First-principles data

[ωB97X-D3(BJ)] intermediate of the gas-phase ligand exchange Ir(acac)(cod) + AlI3 → Ir(cod)I + Al(acac)I2, singlet, with both the old and the new bonds; acac: acetylacetonate, cod: 1,5-cyclooctadiene: Ir–O separation for the bond that undergoes scission in the reaction = 2.12 Å, Mayer bond order of the reaction's scissile Ir–O bond = 0.32, Al–I separation for the bond that undergoes scission in the reaction = 2.58 Å, Mayer bond order of the reaction's scissile Al–I bond = 0.81, distance between the Ir and I atoms that become bonded in the reaction = 2.68 Å, MBO(Ir–I) for the bond formed during the reaction = 0.48